Calculations on Co substituting for Ti in L12 TiPt3 (space group Pm-3m) (1 in 8) with HSE06 yield a spin polarization ratio near the Fermi energy of -1.50 %, a M_tot per cell of 3.131 μ_B and a largest local magnetic moment (spin contribution) of 2.632 μ_B.

Calculations on Hf9Mg2CaN3 (space group P-3m1) with PBEsol yield a V/N of 18 Å³/atom.